DFT results

LiYbPb in P-6m2 | r²SCAN | shear modulus G: 34 GPa | Young's modulus: 79 GPa
fluoranil (C6O2F4) in P21/c | r2SCAN+D4 | shear modulus G: 5 GPa | Young's modulus: 13 GPa
Zn2SiTe4 in I-42m | r2SCAN+rVV10 | shear modulus G: 20 GPa | Young's modulus: 52 GPa
MgMnP2O7 in C2 | r2SCAN+U | shear modulus G: 59 GPa | Young's modulus: 153 GPa
CdAsP in I212121 | r²SCAN | shear modulus G: 25 GPa | Young's modulus: 64 GPa
TcCoSi4 in I4/mcm | r²SCAN | shear modulus G: 83 GPa | Young's modulus: 218 GPa
K2CeAg2S4 in C2/m | r2SCAN+rVV10 | shear modulus G: 21 GPa | Young's modulus: 54 GPa
ilmenite-type calcium metaplumbate | r2SCAN+U | shear modulus G: 48 GPa | Young's modulus: 127 GPa
Pd13Te2 in P-1 | r²SCAN | shear modulus G: 30 GPa | Young's modulus: 85 GPa
thorium oxytelluride (ThOTe) in P4/nmm | r²SCAN | shear modulus G: 29 GPa | Young's modulus: 68 GPa
ScFe6Ge6 in P6/mmm | r²SCAN | shear modulus G: 87 GPa | Young's modulus: 213 GPa
TbCu4Al8 in I4/mmm | r²SCAN | shear modulus G: 75 GPa | Young's modulus: 184 GPa
CuBeGaSe3 in Cc | r²SCAN | shear modulus G: 38 GPa | Young's modulus: 97 GPa
CaBi2O5 in Pbca | r2SCAN+rVV10 | shear modulus G: 41 GPa | Young's modulus: 105 GPa
Mn12Ru17 in I-43m | r²SCAN | shear modulus G: 75 GPa | Young's modulus: 199 GPa
Ra3OsO7 in P4/mbm | r²SCAN | shear modulus G: 34 GPa | Young's modulus: 88 GPa
Th2NiSi3 in P-6m2 | r²SCAN | shear modulus G: 65 GPa | Young's modulus: 166 GPa
Sc4CoPt in I422 | r²SCAN | shear modulus G: 28 GPa | Young's modulus: 75 GPa
Zr2CS MAX phase in P63/mmc | PBEsol | shear modulus G: 125 GPa | Young's modulus: 305 GPa
KBaGdWO6 in F-43m | r²SCAN | shear modulus G: 76 GPa | Young's modulus: 194 GPa
Mg3In2S6 in R3 | r²SCAN | shear modulus G: 17 GPa | Young's modulus: 45 GPa
SrGa2Te4 in Cccm | r²SCAN | shear modulus G: 16 GPa | Young's modulus: 40 GPa
CaRhAl in Pnma | r²SCAN | shear modulus G: 29 GPa | Young's modulus: 78 GPa
AgGaSnSe4 in I-4 | r2SCAN+rVV10 | shear modulus G: 16 GPa | Young's modulus: 41 GPa
Zr3SbN in Cmcm | r²SCAN | shear modulus G: 72 GPa | Young's modulus: 186 GPa
HfZrCN in R3m | r²SCAN | shear modulus G: 189 GPa | Young's modulus: 455 GPa
Ni3Cu4Zn in C2/m | r²SCAN | shear modulus G: 67 GPa | Young's modulus: 180 GPa
CdSnGeAsP in P1 | r²SCAN | shear modulus G: 31 GPa | Young's modulus: 78 GPa
BeCdPb2As4 in I-42m | r2SCAN+rVV10 | shear modulus G: 28 GPa | Young's modulus: 72 GPa
nickel(II) sulfate (NiSO4) in Pnma | r2SCAN+U | shear modulus G: 53 GPa | Young's modulus: 134 GPa
Sr3Nb2O7 in I4/mmm | r²SCAN | shear modulus G: 78 GPa | Young's modulus: 201 GPa
BiIn3Te2 in P3m1 | r2SCAN+rVV10 | shear modulus G: 13 GPa | Young's modulus: 34 GPa